Calculated properties

With PBE, we obtain for a neutral N vacancy in wurtzite GaN [P63mc] (36-atom cell, N-rich) a formation energy of 3.57 eV. With PBE, we obtain for the (100) Pt2LaSi2 surface [P4/nmm, #129] (4.3 Å film) a surface energy per unit area of 1.23 J m-2. With revPBE, we obtain for the (110) Zn2SO surface [P4/mmm, #123] (4.7 Å film) an ionization energy of 5.55 eV. Calculations on TiSiO4 [I41md, #109] with MACE-MPA-0+D3(BJ) (machine-learned potential) yield a formation energy per atom of -3.00 eV atom⁻¹. With PBE, we obtain for a neutral bismuth-site vacancy (V_Bi) (site 1 of 3) in Bi2Pt [P31m, #157] (27-atom cell) a density of states within about 0.4 eV of the Fermi energy of 0.445 states/eV per atom. With PBE, we obtain for Ti2CN [R-3m] a density of states within about 0.2 eV of the Fermi energy of 0.336 states/eV per atom and a Fermi velocity averaged over the Fermi surface of 5.920 10⁵ m/s. With PBEsol, we obtain for a neutral Zn vacancy in beta1-NiZn [P4/mmm] (32-atom cell) an average outward breathing displacement of the defect's nearest neighbours of -0.039 Å and a maximum displacement of a host atom from its unrelaxed position of 0.057 Å. Calculations on HgPbS2 [R3m, #160] with r2SCAN yield a cell volume per atom of 27.5 Å3/atom. Calculations on the (010) Si2GeN4 surface [P21/m, #11] (7.4 Å film) with LDA yield an ionization energy of 6.06 eV. Calculations on a free-standing 2D crystal of ordered GaSe0.5S0.5 [C2/m, #12] (2 layers) with PBE+D3(BJ) yield an E_vac − E_CBM of 3.95 eV. With PBE0@PBE, we obtain for Sn2ZrHfO8 [Pmm2, #25] a calculated energy gap of 5.46 eV. Calculations on Nb2TaC3 [Immm, #71] with PBE yield a formation energy per atom of -0.65 eV atom⁻¹. With BLYP, we obtain for the (11-20) SnPbTe2 surface [R-3m, #166] (9.2 Å film) (remark: doubtful: it includes the strain energy of another functional's geometry) a surface energy per unit area of 0.04 J m-2. With vdW-DF, we obtain for the (10-10) surface of Sc2AlN3 [P-3m1] (5.3 Å film) an ionization energy of 4.71 eV. Calculations on the (11-20) AlInScN3 surface [P3m1, #156] (7.9 Å film) with PW91 (remark: doubtful: it includes the strain energy of another functional's geometry) yield a surface energy per unit area of 2.12 J m-2. Calculations on the (11-20) AlIn2Sb3 surface [P3m1, #156] (9.1 Å film) with r2SCAN yield an ionization energy of 4.91 eV.